An O atom (neighbours Ga at 1.86 Å (which has 4 O), In at 2.15 Å (6 O), In at 2.35 Å (6 O), In at 2.45 Å (6 O)) in amorphous InGaZnO4 (cooled at 270 K/ps) (defect-free, quenched sample 1, 1 eV broadening, energy scale calibrated to ZnO's measured peak) was studied in r2SCAN with half a core hole (remark: not checked against measurements; a learned potential made the glass), where its O K-edge XANES peak height (absolute cross section, peak 1 of 5) equals 1.23 Mb, its oxygen K-edge photoabsorption cross section at peak 2 of 5 equals 0.87 Mb, its peak absorption cross section σ_peak at the oxygen K edge (3rd peak out of 5) equals 0.84 Mb, its O K-edge absorption cross section at the 4th of 5 peaks equals 0.59 Mb and its O K-edge absorption cross section at the 5th of 5 peaks equals 0.50 Mb.

An O atom (of a hydroxyl; neighbours In at 2.17 Å (which has 5 O), Zn at 2.26 Å (6 O), In at 2.27 Å (5 O); H at 0.971 Å; 0.97 Å from the defect) at interstitial H (charge +1; as a hydroxyl; nearest metals In at 2.5 Å, In at 2.6 Å, Zn at 2.7 Å, In at 2.8 Å and Zn at 2.8 Å) in amorphous In-Ga-Zn oxide (In:Ga:Zn = 1:1:2) (1 eV broadening, energy scale calibrated to ZnO's measured peak) was studied in LAK with a full core hole on r2SCAN geometries (remark: not checked against measurements; a learned potential made the glass), where its O K-edge XANES peak height (absolute cross section, peak 1 of 2) equals 1.18 Mb and its oxygen K-edge photoabsorption cross section at peak 2 of 2 equals 1.04 Mb.

Within r2SCAN with half a core hole, an O atom (neighbours In at 2.04 Å (which has 5 O), In at 2.08 Å (6 O), In at 2.09 Å (5 O)) in amorphous oxide with a metal composition of In:Ga:Zn = 10:1:1 (undefected host, quenched structure no. 4, broadening width 1 eV, energies corrected to reproduce the experimental peak in ZnO) (remark: not checked against measurements; a learned potential made the glass) is found to have an O K-edge XANES peak height (absolute cross section, peak 1 of 3) of 0.98 Mb, an oxygen K-edge photoabsorption cross section at peak 2 of 3 of 0.76 Mb and a peak absorption cross section σ_peak at the oxygen K edge (3rd peak out of 3) of 0.81 Mb.

An O atom (neighbours Ga at 1.94 Å (which has 5 O), Ga at 2.01 Å (5 O), Ga at 2.04 Å (6 O), Ga at 2.04 Å (5 O)) in amorphous Ga2O3 (undefected host, quenched structure no. 4, broadening width 1 eV, energies corrected to reproduce the experimental peak in ZnO) was studied in LAK with a full core hole on r2SCAN geometries (remark: not checked against measurements; a learned potential made the glass), where its O K-edge XANES peak height (absolute cross section, peak 1 of 2) equals 1.16 Mb and its oxygen K-edge photoabsorption cross section at peak 2 of 2 equals 1.21 Mb.

Within r2SCAN with half a core hole, an O atom (neighbours Ga at 1.84 Å (which has 4 O), Zn at 2.04 Å (4 O), Zn at 2.07 Å (5 O), In at 2.15 Å (6 O)) in amorphous oxide with a metal composition of In:Ga:Zn = 3:1:1 (undefected host, quenched structure no. 2, broadening width 1 eV, energies corrected to reproduce the experimental peak in ZnO) (remark: not checked against measurements; a learned potential made the glass) is found to have an O K-edge XANES peak height (absolute cross section, peak 1 of 2) of 0.95 Mb and an oxygen K-edge photoabsorption cross section at peak 2 of 2 of 1.22 Mb.

An O atom (neighbours Zn at 1.96 Å (which has 4 O), In at 2.07 Å (5 O), In at 2.34 Å (6 O)) in amorphous oxide with a metal composition of In:Ga:Zn = 3:1:2 (undefected host, quenched structure no. 3, broadening width 1 eV, energies corrected to reproduce the experimental peak in ZnO) was studied in r2SCAN with a full core hole (remark: not checked against measurements; a learned potential made the glass), where its O K-edge XANES peak height (absolute cross section, peak 1 of 3) equals 0.81 Mb, its oxygen K-edge photoabsorption cross section at peak 2 of 3 equals 0.90 Mb and its peak absorption cross section σ_peak at the oxygen K edge (3rd peak out of 3) equals 0.41 Mb.

Within r2SCAN with half a core hole, an O atom (neighbours Ga at 1.93 Å (which has 4 O), Zn at 1.96 Å (3 O), Zn at 1.97 Å (4 O), In at 2.25 Å (6 O); 2.26 Å from the defect) at an O vacancy (charge 0; the missing O was bonded to 2 In, 1 Ga and 1 Zn; nearest metals Zn at 1.8 Å, In at 1.8 Å, Ga at 2.3 Å, In at 2.6 Å and Zn at 3.3 Å) in amorphous oxide with a metal composition of In:Ga:Zn = 1:3:6 (broadening of 1 eV, energy axis shifted so the ZnO peak matches experiment) (remark: not checked against measurements; a learned potential made the glass; it may ionize in a larger cell) is found to have an O K-edge XANES peak height (absolute cross section, peak 1 of 4) of 0.96 Mb, an oxygen K-edge photoabsorption cross section at peak 2 of 4 of 1.15 Mb, a peak absorption cross section σ_peak at the oxygen K edge (3rd peak out of 4) of 0.70 Mb and an O K-edge absorption cross section at the 4th of 4 peaks of 0.43 Mb.

Within r2SCAN with half a core hole, an O atom (neighbours Zn at 1.96 Å (which has 4 O), Zn at 1.97 Å (4 O), Zn at 2.01 Å (4 O), In at 2.22 Å (6 O)) in amorphous oxide with a metal composition of In:Ga:Zn = 1:1:4 (undefected host, quenched structure no. 1, broadening width 1 eV, energies corrected to reproduce the experimental peak in ZnO) (remark: not checked against measurements; a learned potential made the glass) is found to have an O K-edge XANES peak height (absolute cross section, peak 1 of 3) of 0.99 Mb, an oxygen K-edge photoabsorption cross section at peak 2 of 3 of 1.02 Mb and a peak absorption cross section σ_peak at the oxygen K edge (3rd peak out of 3) of 0.51 Mb.

An O atom (neighbours Zn at 1.97 Å (which has 4 O), Zn at 1.99 Å (4 O), Zn at 1.99 Å (4 O), In at 2.16 Å (5 O)) in amorphous indium-zinc oxide (1:3 In:Zn) (undefected host, quenched structure no. 1, broadening width 1 eV, energies corrected to reproduce the experimental peak in ZnO) was studied in r2SCAN with a full core hole (remark: not checked against measurements; a learned potential made the glass), where its O K-edge XANES peak height (absolute cross section, peak 1 of 5) equals 0.94 Mb, its oxygen K-edge photoabsorption cross section at peak 2 of 5 equals 1.18 Mb, its peak absorption cross section σ_peak at the oxygen K edge (3rd peak out of 5) equals 0.65 Mb, its O K-edge absorption cross section at the 4th of 5 peaks equals 0.53 Mb and its O K-edge absorption cross section at the 5th of 5 peaks equals 0.37 Mb.

Within LAK with a full core hole on r2SCAN geometries, an O atom (neighbours Ga at 1.91 Å (which has 5 O), In at 2.06 Å (5 O), In at 2.09 Å (5 O)) in amorphous oxide with a metal composition of In:Ga:Zn = 2:1:1 (undefected host, quenched structure no. 1, broadening width 1 eV, energies corrected to reproduce the experimental peak in ZnO) (remark: not checked against measurements; a learned potential made the glass) is found to have an O K-edge XANES peak height (absolute cross section, peak 1 of 4) of 0.93 Mb, an oxygen K-edge photoabsorption cross section at peak 2 of 4 of 0.69 Mb, a peak absorption cross section σ_peak at the oxygen K edge (3rd peak out of 4) of 0.60 Mb and an O K-edge absorption cross section at the 4th of 4 peaks of 0.41 Mb.

Within r2SCAN with half a core hole, an O atom (neighbours In at 2.19 Å (which has 4 O), In at 2.20 Å (5 O), In at 2.21 Å (6 O), In at 2.24 Å (5 O); 2.76 Å from the defect) at an O vacancy (charge 0; the missing O was bonded to 2 In and 1 Ga; nearest metals Ga at 1.7 Å, In at 1.9 Å, In at 2.0 Å, Ga at 3.7 Å and In at 3.7 Å) in amorphous In-Ga oxide (In:Ga = 1:1) (1 eV broadening, energy scale calibrated to ZnO's measured peak) (remark: not checked against measurements; a learned potential made the glass; the structure isn't a minimum in HSE06) is found to have an O K-edge XANES peak height (absolute cross section, peak 1 of 3) of 1.13 Mb, an oxygen K-edge photoabsorption cross section at peak 2 of 3 of 0.70 Mb and a peak absorption cross section σ_peak at the oxygen K edge (3rd peak out of 3) of 1.08 Mb.

Within LAK with a full core hole on r2SCAN geometries, an O atom (neighbours Zn at 1.93 Å (which has 4 O), Zn at 1.94 Å (5 O), Zn at 1.94 Å (4 O), Zn at 2.10 Å (5 O)) in amorphous oxide with a metal composition of In:Ga:Zn = 5:1:6 (undefected host, quenched structure no. 1, broadening width 1 eV, energies corrected to reproduce the experimental peak in ZnO) (remark: not checked against measurements; a learned potential made the glass) is found to have an O K-edge XANES peak height (absolute cross section, peak 1 of 2) of 1.24 Mb and an oxygen K-edge photoabsorption cross section at peak 2 of 2 of 1.05 Mb.